Si (elemental silicon) in Fd-3m, Sn on Si's site at the 90° Shockley partial, Burgers vector 1/6⟨112⟩, line along ⟨110⟩, glide plane (111), core structure: glide set, with the double-period reconstruction, one defect per 15.4 Å of line
functional: r²SCAN
distance between Sn and its closest neighboring atom at the core, charge 0: 2.56 Å
q_Löwdin(Sn) at the dislocation core, defect charge q = 0: 0.17 e
distance from the dislocation core center to the most stable site, q = 0: 4.1 Å
percentage excess in Voronoi volume, in the pristine core, at its preferred site in charge state 0: 6.6 %

Al (aluminium) in Fm-3m, Sn on Al's site at the 1/2⟨110⟩ 60° dislocation, Burgers vector 1/2⟨110⟩, line along ⟨110⟩, glide plane (111), one defect per 8.5 Å of line
functional: GGA-PBEsol
Sn nearest-neighbour distance at the dislocation core: 2.86 Å
Löwdin Q(Sn), core site: 0.16 e
separation between the most favourable binding site and the centre of the dislocation core: 2.8 Å
Voronoi excess volume of its most favourable core site before segregation: 8.2 %

SiC (carborundum) in P6₃mc, Sn on Si's site at the C core of the basal 90° Shockley partial, 4H polytype, Burgers vector 1/3⟨1-100⟩, line along ⟨11-20⟩, glide plane (0001), core structure: glide set, with the double-period reconstruction, one defect per 12.3 Å of line
functional: r²SCAN
distance between Sn and its closest neighboring atom at the core, charge 0: 2.11 Å
q_Löwdin(Sn) at the dislocation core, defect charge q = 0: 1.10 e
distance from the dislocation core center to the most stable site, q = 0: 3.5 Å
percentage excess in Voronoi volume, in the pristine core, at its preferred site in charge state 0: 6.5 %

Ge (germanium) in Fd-3m, Sn on Ge's site at the Lomer edge dislocation, Burgers vector 1/2⟨110⟩, line along ⟨110⟩, glide plane (001), core structure: 5/7 ring, one defect per 16.1 Å of line
functional: r²SCAN
remark: the crystal between the cell's cores is strongly sheared
d_min(Sn–X) in bulk, X = any neighboring atom, charge state 0: 2.59 Å
q_Löwdin(Sn), bulk, defect charge 0: 0.26 e
relaxation volume Ω_rel in the bulk for charge state 0: 11.0 Å^3